Computed values

Crystal & Symmetry & Case & Theory & Remark & Substitutional energy [eV] \\
\hline
Cd3ZnSe3Te & Pm & Hg substituting for Zn, 1 in 4 & r2SCAN & - & 1.03 \\
HfTaCN & P3m1 & O substituting for C, 1 in 9 & HSE06 & - & -2.15 \\
Pt2CuAl & P4/mmm & Zn substituting for Al, 1 in 8 & PET-OMAD-S (machine-learned potential) & - & 1.16 \\
Ti2PtNiCu2Al2 & P-4m2 & V substituting for Ti, 1 in 8 & PBEsol & - & 1.00 \\
trigonal Ta$_{5}$Mo & No. 164 & W replacing Mo, 1 in 6 & r2SCAN & - & 0.15 \\
rhombohedral Ti$_{4}$W$_{4}$C$_{5}$ & No. 160 & Hf replacing Ti (3-fold site), 1 in 8 & HSE06 & - & 0.37 \\
hexagonal LaPt$_{4}$Zn$_{6}$ & No. 187 & Au replacing Zn (11-fold site), 1 in 18 & r2SCAN & - & 0.68 \\
monoclinic ordered Cd$_{0.5}$Zn$_{0.5}$S$_{0.125}$Se$_{0.875}$ & No. 6 & Hg replacing Cd (site 4 of 4), 1 in 8 & PBEsol & - & 0.76 \\
rhombohedral Sr$_{3}$Rh$_{2}$Zn & No. 167 & Ca replacing Sr, 1 in 12 & PET-OMat-S (machine-learned potential) & - & -0.08 \\
Nb$_{2}$AlC MAX phase & - & Sn replacing Al, 1 in 8 & PET-OMAD-S (machine-learned potential) & - & 0.17 \\
PtCu3Zn4 & Pmma & Ga substituting for Zn (site 2 of 2), 1 in 16 & r2SCAN & - & -0.02 \\
trigonal VWTaC$_{3}$ & No. 156 & Ti replacing vanadium, 1 in 4 & WC & doubtful: it includes the strain energy of another functional's geometry & -1.24 \\
trigonal NbS & No. 156 & Hf replacing Nb, 1 in 18 & r2SCAN+SOC & doubtful: it includes the strain energy of another functional's geometry & -1.08 \\
monoclinic Ge$_{2}$Si$_{3}$C$_{3}$ & No. 6 & B replacing Ge (site 2 of 2), 1 in 8 & r2SCAN & doubtful & -0.75 \\
hexagonal SrPtGa & No. 187 & Hg replacing Ga, 1 in 8 & SCAN & doubtful: it includes the strain energy of another functional's geometry & 0.69 \\
Sr2CaCu2 & P4/mbm & Cd substituting for Ca, 1 in 6 & r2SCAN & - & -0.35 \\
tetragonal Y$_{2}$HfIr$_{3}$ & No. 123 & Pt replacing Ir (12-fold site), 1 in 27 & r2SCAN & - & -0.67 \\
BaPtAuAs2 & Cmme & Sr substituting for Ba, 1 in 6 & vdW-DF-cx & doubtful: it includes the strain energy of another functional's geometry & 0.28 \\
monoclinic RbNbS$_{3}$ & No. 8 & Bi replacing S (site 3 of 4), 1 in 18 & HSE06 & doubtful: it includes the strain energy of another functional's geometry & 1.67 \\
La3TiBi5 & P63/mcm & K substituting for La, 1 in 12 & LDA & doubtful: it includes the strain energy of another functional's geometry & 1.66 \\
Cu2HgSnTe4 & I-42m, #121 & zinc at the mercury position (ZnHg), 1 of 4 replaced & r2SCAN & - & -0.61 \\
rhombohedral Y$_{8}$GaGe$_{3}$Te$_{4}$ & No. 166 & Si replacing Ge, 1 in 6 & PBEsol & - & 0.38 \\
ilmenite-type CuVO$_{3}$ & No. 148 & Pb replacing vanadium, 1 in 8 & HSE06 & doubtful: it includes the strain energy of another functional's geometry & 5.83 \\
delta-FeAl$_{3}$Si$_{2}$ & No. 60 & Os replacing Fe, 1 in 4 & HSE06 & doubtful: it includes the strain energy of another functional's geometry & -1.88 \\
Ti3CN2 & P21/m & Ge substituting for C, 1 in 4 & HSE06 & - & 5.18 \\
trigonal Mg$_{6}$PtGa$_{2}$ & No. 157 & In replacing Mg (13-fold site), 1 in 36 & PET-OMat-S (machine-learned potential) & - & 0.22 \\
monoclinic Sc$_{4}$CuTe & No. 11 & S replacing Te, 1 in 4 & PBEsol & - & -0.74 \\
orthorhombic GeSe & - & Fe replacing Ge, 1 in 16 & r2SCAN+rVV10 & doubtful: two programs disagree under rVV10 & 0.66 \\
TaWS$_{3}$Se & - & Cl replacing S (site 1 of 3) in a sheet, 1 in 18 & r2SCAN & - & -0.24 \\
orthorhombic In$_{2}$GaP$_{3}$ & No. 31 & Ge replacing Ga, 1 in 4 & LDA & doubtful: it includes the strain energy of another functional's geometry & 1.26 \\
chalcopyrite ZnSiAs$_{2}$ & - & Pt replacing Zn, 1 in 10 & PET-MAD-S 1.6 (machine-learned potential) & - & 1.15 \\
trigonal In$_{5}$GaSe$_{4}$S$_{2}$ & No. 156 & Cl replacing S (site 2 of 2), 1 in 6 & SevenNet-0 (machine-learned potential) & doubtful: it includes the strain energy of another functional's geometry & -0.46 \\